DFT results

Calculations on CsSc16Hf6Te36 in R3 with r2SCAN+rVV10 yield a formation energy per atom of -1.3 eV atom⁻¹.
Calculations on Li2Ag8Be5Ge4SiS20 in C2 with HSE06 yield a formation energy per atom of -0.7 eV atom⁻¹.
With r2SCAN, we obtain for Ca₂AuAs in P2₁/m a formation energy per atom of -1.1 eV atom⁻¹.
With r2SCAN, we obtain for CsRuIr₂As₃ in C2/m a formation energy per atom of -0.5 eV atom⁻¹.
Calculations on Cu₂SiTe₃ in Cc with r2SCAN yield a formation energy per atom of -0.1 eV atom⁻¹.
Calculations on CsIn₂SbTe₂ in P4̄m2 with r2SCAN+rVV10 yield a formation energy per atom of -0.7 eV atom⁻¹.
Calculations on Sr₂Ca₃SF₈ in P3̄m1 with r2SCAN yield a formation energy per atom of -4.0 eV atom⁻¹.
Calculations on Co₂Mn₄O₁₁ in P1̄ with r2SCAN+U yield a formation energy per atom of -1.6 eV atom⁻¹.
With r2SCAN, we obtain for AlAs in Pbam a formation energy per atom of -0.6 eV atom⁻¹. As measured, AlAs (cubic, F-43m) has a formation enthalpy of -116.3 kJ/mol (298 K).
Calculations on Fe₂Ag₃B in P2₁/m with r2SCAN yield a formation energy per atom of 0.1 eV atom⁻¹.
With r2SCAN, we obtain for Mo₃Zn₂N in P4₁32 a formation energy per atom of -0.2 eV atom⁻¹.
Calculations on Ag₄MgCd₈In₃Se₁₅I in Pm with HSEsol yield a formation energy per atom of -0.6 eV atom⁻¹.
With HSE06, we obtain for Pb4HfTi3O12 in R3m a formation energy per atom of -2.4 eV atom⁻¹.
With r2SCAN, we obtain for BeThN2 in Pnma a formation energy per atom of -1.5 eV atom⁻¹.
Calculations on W2Co5Ni in Amm2 with r2SCAN yield a formation energy per atom of 0.1 eV atom⁻¹.
With r2SCAN+rVV10, we obtain for TlIn₂(BO₃)₃ in P3̄c1 a formation energy per atom of -2.1 eV atom⁻¹.
With r2SCAN, we obtain for NaSr₁₅Ir₈Ta₈O₄₈ in P1 a formation energy per atom of -2.6 eV atom⁻¹.
With r2SCAN, we obtain for Lu2CuGa3 in P3m1 a formation energy per atom of -0.6 eV atom⁻¹.
With r2SCAN, we obtain for W4Ni6Pd5 in Immm a formation energy per atom of 0.0 eV atom⁻¹.
With PBE0, we obtain for Y₅GaSi₆O₂₁ in C2 a formation energy per atom of -3.2 eV atom⁻¹.
With r2SCAN+rVV10, we obtain for CdZn7P16 in C2 a formation energy per atom of -0.3 eV atom⁻¹.
Calculations on Sr₅Bi₃ in P6₃/mcm with r2SCAN+rVV10 yield a formation energy per atom of -1.1 eV atom⁻¹.
With PBEsol, we obtain for Hf₈BC₃N₄ in R3̄m a formation energy per atom of -1.4 eV atom⁻¹.
Calculations on Y₇BeIr₁₆O₄₈ in P31m with r2SCAN yield a formation energy per atom of -1.6 eV atom⁻¹.